Crystal & Space group & Theory & Result \\
\hline
Sc4GaN2S & P-6m2 & r2SCAN & nearest-neighbour bond length d(Sc–N) 2.24 angstrom; nearest-neighbour bond length d(Sc–S) 2.60 angstrom; nearest-neighbour bond length d(Sc–Ga) 2.92 angstrom \\
Bi3 O7 P1 & C2/m, monoclinic & r2SCAN & convex hull distance ΔE$_{hull}$ 0.0 meV atom⁻¹; cohesive energy E$_c$ 4.47 eV per atom; theoretical density 7.92 g/cm^3; ΔH$_f$ (incl. SOC) -1.600 eV per atom \\
NiRh4ZnGa2 & P4/mmm & r2SCAN & ρ × λ (worst axis) 20.1 ×10⁻¹⁶ Ω m²; current spin polarisation P 45 % \\
Ag1 Pd3 Zr8 & P4/mmm, tetragonal & r2SCAN & K$_0$ 124 GPa \\
RhPd2Au & R-3m & r2SCAN & nearest-neighbour bond length d(Rh–Pd) 2.72 angstrom; shortest Au–Au distance 2.79 angstrom \\
rutile CrO$_2$ & P4$_2$/mnm, tetragonal & r2SCAN+U & absorptive part of the interband relative permittivity at 0.5 eV 16; absorptive part of the interband relative permittivity at 0.75 eV 16; absorptive part of the interband relative permittivity at 1 eV 16; absorptive part of the interband relative permittivity at 1.25 eV 11; absorptive part of the interband relative permittivity at 1.5 eV 7.4; absorptive part of the interband relative permittivity at 2 eV 2.0 \\
In5 La6 Sn1 & Immm, orthorhombic & r2SCAN & reflectance at 450 nm 57 %; reflectance at 550 nm 59 %; reflectance at 633 nm 61 %; reflectance at 650 nm 61 % \\
C$_{20}$H$_{20}$AgF$_6$N$_4$P & I-4, tetragonal & r2SCAN+rVV10 shifted to the HSE06 gap & refractive index extrapolated to infinite wavelength 1.67; ion-clamped dielectric constant 2.78; index of refraction n for 589 nm light 1.70; long-wavelength refractive-index anisotropy 0.008; refractive-index anisotropy at 589 nm 0.009; Abbe value 30 \\
Ce1 Rb2 S6 U2 & C2/m, monoclinic & r2SCAN+rVV10 & average Bader charge of Rb 0.82 e; average Bader charge of Ce 1.87 e; average Bader charge of U 2.04 e; average Bader charge of S -1.27 e \\
C$_{10}$H$_{20}$N$_2$O$_2$ & P-1, triclinic & r2SCAN+rVV10 & electron effective mass 21.00 m_e \\
Pt6 Sb1 Sc1 & P4/mmm, tetragonal & r2SCAN & E$_f$ -0.66 eV per atom \\
BaCuSi2P3 & P21/m & r2SCAN & shear modulus G 26.9 GPa; modulus of elasticity 66.3 GPa; Poisson ratio (ν) 0.23; theoretical density 3.80 g/cm^3; modulus of hydrostatic compression 39.5 GPa; universal anisotropy index A^U 1.5 \\